First-principles data

| Crystal | Symmetry | Method | Result |
|---|---|---|---|
| C6H13CdNO9 | #4 | r2SCAN+rVV10 | electron mass (at 8° from the normal to the bc plane) 0.85 m_e; electron mass (along b) 0.87 m_e; electron mass (at 8° from c) 1.9 m_e |
| Pb2WF8 | #2 | r2SCAN+U+rVV10 | electron mass (at 28° from the normal to the ac plane) 32 m_e; electron mass (at 19° from [110]) 33 m_e |